Computed values

- Si(100)-(2×1):F with one F per dimer Si atom, one impact of a neutral 15 eV Ar atom, impinging along the normal 0.1 Å from the centre of the widest gap in the top atoms, path 1.89 Å from Si at depth 1.2 Å and 0.15 Å from Si at depth 2.5 Å below the top, 0 K substrate: r2SCAN+rVV10 on r2SCAN geometries (remark: not checked against measurements; one trajectory, not a mean) lasting energy change (of the relaxed slab and whatever left it, at rest, over the untouched slab and the free projectile) 5.66 eV